Simulation summary

amorphous Ta2O5 with 4.7 OH per nm², carrying the product of MoCl5 → MoCl4* + Cl* (with one of the surface's O pulled off it and onto the Mo in the product's settled form), H2 adsorbed, 1.27 nm² cell
functional: ωB97M-V//r²SCAN+rVV10
remark: not checked against measurements; one patch of a glass that a learned potential made; the precursor's own reaction is doubtful; the reference surface relaxed to a lower form; the slab has a lower form
molecular adsorption energy (negative if bound): -0.12 eV

bare Ru(0001) surface, RuO4 adsorbed on a full inhibitor layer of butylamine (bound by BuNH2 → C4H10N* + ½ H2; 2.5 per nm²), less one molecule per cell,, 1.57 nm² supercell
functional: rev-vdW-DF2//r²SCAN+rVV10
remark: not checked against measurements; a better pose may have been missed; the adsorbed precursor has a lower state, perhaps behind a barrier
molecular adsorption energy (negative if bound): -4.31 eV

bare Mo(110), dicarbonyl(cyclopentadienyl)(ethyl)ruthenium adsorbed, 1.12 nm² cell
functional: r²SCAN+rVV10
molecular adsorption energy (negative if bound): -4.31 eV

hydroxylated monoclinic ZrO<sub>2</sub>(-111) with 4.5 bridging OH nm⁻², HfCl4 adsorbed on a full inhibitor layer of butylphosphonic acid (bound by BuPO3H2 + OH* → PC4H10O3* + H2O; 4.5 per nm²), less one molecule per cell,, 1.33 nm² supercell
functional: optB88-vdW//r²SCAN+rVV10
remark: not checked against measurements; a better pose may have been missed; includes a rearrangement of the surface; the reference layer relaxed to a lower form
molecular adsorption energy (negative if bound): -0.72 eV